DFT results

surface-fluorinated wurtzite ZnO(0001) bearing 5.6 × 10¹⁴ bridging F/cm², after adsorption of 1.8 × 10¹⁴ HF molecules/cm², removal of one surface atom as H2O(g), 1.08 nm² cell by HSE06//r2SCAN+rVV10 (remark: not checked against measurements; a rebuilt layer, which a real surface needn't reach; an upper bound; the polar slab has an unscreened field) => removal energy (at the easiest site found, with any ligands taken from the surface) 1.91 eV
ferroelectric orthorhombic (Pca2_1) Hf₀.₅Zr₀.₅O₂(001) sandwiched between short-circuited Rh(001) electrodes, 8 cation planes thick, ordered alloy, fcc Rh strained to fit the film, abrupt single-domain model, polarization counted from cubic fluorite by LDA on r2SCAN+rVV10 geometries (remark: the same calculation in HSE06 missed its lab check; the electrode is strained by up to 6.2%; an electrode reconstructed) => electron barrier (interface that the polarization points away from) 1.91 eV, electron barrier (interface that the polarization points toward) 2.28 eV, hole barrier (interface that the polarization points away from) 2.07 eV, hole barrier (interface that the polarization points toward) 1.71 eV
single H atom adsorbed on Si-terminated C54 TiSi₂(111) at a precoverage of 8.8 Si nm⁻², 1.36 nm² cell by r2SCAN+rVV10//rev-vdW-DF2 (remark: the same calculation in rev-vdW-DF2 missed its lab check on clean surfaces) => formation energy (against H2(g)) -0.32 eV, change in adsorption energy from the clean surface (positive if weaker) -0.01 eV
(Y, Nb) co-doped BaTiO₃ perovskite (1 Y and 1 Nb on Ti sites per 8 f.u.), lowest arrangement found, stress-free, space group Cm, pseudocubic axes a ≤ b ≤ c by r2SCAN+rVV10 (remark: not checked against measurements; includes local shifts around the defects) => mean polar displacement of Ti along a 0.107 Å, mean polar displacement of Ti along b 0.107 Å, mean polar displacement of Ti along c 0.181 Å
I41/amd TiO₂ (anatase) as a freestanding (001) slab 6 cation layers thick, 2×2 cell, with 1 × (3 O replaced by 2 N) on each face per 57 Å² cell by one-shot HSE06 on r2SCAN+rVV10 orbitals and geometries (remark: not checked against measurements; these methods wrongly put other TiO2 phases below rutile) => energy relative to the bulk rutile (P42/mnm) phase and free NH3 and H2O at 0 K 583.5 meV per cation, energy of the crystal that it was cut from relative to the bulk rutile (P42/mnm) phase -90.5 meV per cation
decomposition of surface-bound CH₃C(CH₂)(CH₃)N to surface-bound CH₃C(CH₂)CH₃ and nitrogen adatom on Mo(321) by r2SCAN+rVV10//rev-vdW-DF2 (remark: the same calculation in rev-vdW-DF2 missed its lab check) => activation barrier from the adsorbed reactant 0.94 eV
β-phase Si₃N₄(0001) covered by 6.0 OH and 6.0 NH per nm², methoxo(methyl)bis(methylcyclopentadienyl)hafnium adsorbed, 1.50 nm² cell, gas at 10 Pa by transition-state theory on ωB97M-V//r2SCAN+rVV10 (remark: not checked against measurements; the slab has a lower form) => log10 of the equilibrium fractional coverage by the intact molecule, ignoring reactions (250 °C) -5.1
gas-phase reaction GeF4(PMe3) → GeF4 + PMe3 by CCSD(T)//PBE0-D3(BJ) (remark: not checked against measurements) => bond dissociation enthalpy at 298 K 66.2 kJ/mol
Cl/CoSi(100) (Co/Si termination, Si precoverage 16.6 nm⁻²), 1.56 nm² cell by rev-vdW-DF2 (remark: this method missed its lab check on clean surfaces; the surface itself rearranges; the layer rearranges into a lower form than its reference) => adsorption energy (negative if bound) -4.37 eV
TaSi₂(101̄2) slab with one Mg atom substituted at the Ta site 4.2 Å below its Si-terminated surface by BEEF-vdW on rescaled rev-vdW-DF2 geometries (remark: the same calculation in rev-vdW-DF2 missed its lab check on pure metals) => substitution energy (Mg taken from solid Mg, Ta returned to solid Ta) 2.91 eV
amorphous phase of In-Ga-Zn-O with 4:2:3 cation stoichiometry, O atom (of a hydroxyl; neighbours Zn at 1.94 Å (which has 5 O), In at 2.11 Å (5 O); H at 1.017 Å; 1.02 Å from the defect) at interstitial H (charge +1; as a hydroxyl; nearest metals Zn at 2.3 Å, In at 2.4 Å, Ga at 2.5 Å, Zn at 2.7 Å and In at 3.0 Å), 1 eV broadening, energy scale calibrated to ZnO's measured peak by r2SCAN with half a core hole (remark: not checked against measurements; a learned potential made the glass; includes a lasting rearrangement of the glass) => peak cross-section of the O K-edge absorption (1st of 3 peaks) 0.92 Mb, peak cross-section of the O K-edge absorption (2nd of 3 peaks) 0.71 Mb, peak cross-section of the O K-edge absorption (3rd of 3 peaks) 1.29 Mb
the reaction CH3C(C)CH* → CH3CC* + CH* on Al/Ni-terminated NiAl(110) by rev-vdW-DF2 (remark: not checked against measurements) => reaction energy (each species adsorbed separately) 0.16 eV
Chevrel-phase LuMo₆Se₈, r2SCAN structure by LAK => mean Fermi velocity 1.55 ×10⁵ m/s
the gas-phase reaction WCl4(NH2)2 → WCl4(NH2) + NH2 by PBE0-D3(BJ) (remark: not checked against measurements) => bond dissociation enthalpy at 298 K 203.7 kJ/mol, reaction entropy at 298 K and 1 bar 180 J/(mol K)
α-cristobalite SiO2(101) with 4.9 single silanols per nm², Cl atom (in Cl2Si; bonded to Si; one of 2 alike) of the adsorbed product of the step O-Si(nPr)Cl2* + H → O-SiCl2* + C3H8 (earlier: Si(nPr)Cl3 binds at O-H and loses Cl as HCl), coverage 0.61 per nm² by r2SCAN ΔSCF on r2SCAN+rVV10 geometries (remark: its lab check passed, but had no case like this; the product may have lower forms) => core-level Cl 2p3/2 binding energy (from the vacuum level of the adsorbate-free surface, calibrated to one measured line) 205.78 eV
reaction of HF with the hafnium silicate model compound HfF₃-OSi(OH)₃ to break the Hf–O bond under aqueous conditions, 3 further explicit waters, etchant at 1 mol/L, an alternative to the lowest path found, a path on which the metal first binds the new group by r2SCAN-D4/SMD//B3LYP-D4 (remark: this method missed its lab check; the metal has fewer neighbors than in many solids, so may react far more easily than its film; the metal may hold too few waters; ωB97M-V's barriers on metals are below measured ones; forms with a further bridge, which can be much lower, were left out) => Gibbs energy barrier at 25 °C (largest rise from the reactants or any minimum reached first) 47.5 kJ/mol
gas-phase DEA reaction IrF₄ + e⁻ → IrF₃ + F⁻ by B2GP-PLYP-D3(BJ)//ωB97X-D3(BJ) (remark: not checked against measurements) => thermochemical threshold energy at 0 K 0.45 eV
slab model of the tetragonal Hf₀.₅Zr₀.₅O₂ (110) surface (P42/nmc, free-standing, 6 cation layers), indexed on a 3.6 × 3.6 × 5.2 Å cell, Hf and Zr in alternate planes, with 1 HCl taken up on each face per 26 Å² cell by r2SCAN+rVV10 (remark: not checked against measurements; it may have no barrier to the lower form; only metastable) => surface energy (mean of both faces, relative to the crystal and free HCl at 0 K) 1.00 J/m2, energy relative to the bulk monoclinic (P21/c) phase and free HCl at 0 K 368.0 meV per cation, energy change from the bare film (per HCl taken up, negative if favorable) -1.950 eV, energy above the lowest structure found for this film 78 meV per cation
gas-phase dissociative electron attachment e⁻ + HfCpMe2 → HfCpMe + CH3⁻ by B2GP-PLYP-D3(BJ)//ωB97X-D3(BJ) (remark: not checked against measurements) => thermochemical threshold energy at 0 K 3.18 eV
TiAl₃ (space group I4/mmm, #139), point defect Mg_Al, the lowest of the inequivalent sites by r2SCAN meta-GGA => Bader charge of Mg 1.48 e, magnetic moment of Mg 0.0 μB, relaxation volume 5.0 Å³, shortest Mg-Ti distance 2.78 Å, shortest Mg-Al distance 2.88 Å
gaseous CrOCl2, name: dichlorooxochromium by ωB97X-D3(BJ) => zero-point energy 0.158 eV
Cu₂O (space group Pn3̄m, #224), Snᵢ migration, path: the lowest for long-range travel, charge +2 by DFT (PBEsol) (remark: not checked against measurements) => migration barrier 0.33 eV
bare bixbyite In2O3(111), surface In atom (bonded to 5 O, and to Cl of the adsorbate; 0.9 Å below the adsorbate-free surface's top heavy atom; one of 2 alike) beside reacted MoO2Cl2 (split into ClMoO2 (on In and O) and Cl (on In)), coverage 0.56 per nm² by PBEsol ΔSCF on r2SCAN+rVV10 geometries (remark: its lab check passed, but had no case like this; other products may be lower) => core-level In 3d5/2 binding-energy shift (relative to the substrate's own line) 0.04 eV
Pd2Sn (space group Pnma), r2SCAN structure, axes b < a < c by LAK + Boltzmann transport with a constant mean free path (remark: the same calculation in r2SCAN missed its lab check; a component's sign depends on the scattering that is assumed) => ordinary weak-field Hall coefficient at 295 K (negative if electron-like) (field along a) -0.936 ×10⁻¹⁰ m³/C, ordinary weak-field Hall coefficient at 295 K (negative if electron-like) (field along b) -2.20 ×10⁻¹⁰ m³/C, ordinary weak-field Hall coefficient at 295 K (negative if electron-like) (field along c) -0.177 ×10⁻¹⁰ m³/C, ordinary weak-field Hall coefficient at 295 K (negative if electron-like) (averaged over directions) -1.10 ×10⁻¹⁰ m³/C